DFT results

compound; symmetry; case; theory; remark; result
rhombohedral WV6O12; R-3; -; PBEsol; without LO-TO splitting; highest optical phonon frequency at Γ 675 cm^-1
VCr4Al; P4/mmm; (101) surface, 8.2 Å film; PBEsol; -; "average DOS within approximately ±0.2 eV of the Fermi level 0.975 states/eV per atom; largest atomic spin magnetic moment 0.000 Bohr magnetons"
cubic Cu3AsS4; P-43m; In on the As site, 1 out of 4; vdW-DF-C09; -; average DOS within approximately ±0.4 eV of the Fermi level 0.430 states/eV per atom
NiAs-type SnAu; -; Be on the Au site, 1 out of 16; r2SCAN; -; "unit cell dimension a 4.363 Å; c lattice constant 5.516 Å; average distance from the dopant site to its 8 nearest neighbors 2.736 Å; ΔV/V (per-atom volumes) -1.149 %"